DFT results

PET-OMat-S (machine-learned potential) predicts that HfMnRhCo (F-43m) has a volume per atom of 14.9 Å³/atom.

In the lab, AgGaSe2 (chalcopyrite, I-42d) shows a Debye temperature of 156 K. optB86b-vdW predicts that AGSe (P-4m2) has an elastic constant C44 of 18.84 GPa, a Hill-averaged Poisson ratio of 0.372, a longitudinal sound velocity vl (polycrystalline) of 3.704 km/s, a transverse sound velocity vt of the polycrystalline aggregate of 1.674 km/s and a Debye temperature from elastic wave velocities of 192.2 K.

HSE predicts that AlAu3O6 (C2/m) has a computed band gap of 2.37 eV.

HSE predicts that Li8WSe3O16 (P2) has a computed band gap of 4.37 eV.

vdW-DF2 predicts that MgMn2Rh3 (P4/mmm) has a net magnetization of 1.31 μB per atom.

GGA-PBEsol gives La2CoCrO6 (R-3) a net magnetization of 0.30 μB per atom.

TASK predicts that zinc cyanamide (P6_3/mmc) (remark: doubtful) has a directional harmonic mean hole mass ⟨1/mh*⟩⁻¹ of 1.037 m₀.

r²SCAN gives Cd3HgS4 (R3m) a volume per atom of 25.6 Å³/atom.

HSE predicts that CaGe2S3 (I4/mmm) (lattice parameters set to CaSn2S3 values) has an electron effective mass m* of 0.22 m₀.

r²SCAN predicts that PbMgLa2O5 (Immm) has an enthalpy of formation of -2.88 eV atom⁻¹.

MACE-MPA-0 (machine-learned potential) predicts that Ta6FeBi2 (P-62m) has an elastic constant C44 of 84.25 GPa, a Hill-averaged Poisson ratio of 0.359, a longitudinal sound velocity vl (polycrystalline) of 4.018 km/s, a transverse sound velocity vt of the polycrystalline aggregate of 1.885 km/s and a Debye temperature from elastic wave velocities of 238.4 K.

r²SCAN gives CoCu3Ni4 (P4/mmm) a volume per atom of 10.9 Å³/atom.

HSE gives Pb3SnSeTe2S (Pmm2) (-1.6% biaxial strain parallel to (001)) an a of 4.330 Å and a unit-cell parameter b of 6.215 Å.

GGA-PBEsol predicts that CaInAlF6 (P312) has a lowest zone-centre optic mode frequency (negative when imaginary) of 48.05 cm^-1.

r²SCAN predicts that CoRuAs2 (P21/m) (on the lattice of CoRuP2) has a ⟨dNN⟩ of 2.281 Å and a mean first-shell distance at the As site of 2.410 Å.

GGA-PBEsol gives Zr2TiC2 (P4/mbm) a DOS near EF (about ±0.2 eV) of 0.796 states/eV per atom.

SCAN gives Al2Ga2S5Se (C2) ((001) biaxial strain, ε∥ = +1.5%, ε⊥ = 0) a computed direct gap Eg,dir of 1.596 eV.

HSE predicts that hafnium sesquioxide (C2/m) has a computed band gap of 0.00 eV.

HSE06+D3 gives Ga4Al4Se7S (P3m1) (pressurized to 4.5 GPa) an a of 3.641 Å, a cell length c of 30.59 Å, a ρ_calc of 4.595 g/cc, a ⟨dNN⟩ of 2.396 Å, a minimum first-shell coordination distance d_min of Se of 2.397 Å and a longest Se bond length in the first coordination shell of 2.416 Å.

r²SCAN+D3(BJ) gives C10H7F2N3O (P-1) (at 1.5 GPa) (remark: doubtful) an electron effective mass m* of 8.86 m₀.

HISS predicts that HfPtIn5 (P4/mmm) has an incompressibility of 95 GPa.

r²SCAN predicts that NiAg2CuO4 (P2/m) has a minimum first-shell coordination distance d_min of Ag of 2.068 Å and a longest Ag bond length in the first coordination shell of 2.087 Å.

HSE06+D3 predicts that CaPdCl6 (R-3m) has a volume per atom of 29.1 Å³/atom.

PET-OMat-S (machine-learned potential) gives CaIn2 (P6_3/mmc) (+3% biaxial strain parallel to (11-20)) a strain-induced change in total energy of 9.964 meV/atom and an average in-plane normal stress (+ tensile, − compressive) of 1.816 GPa.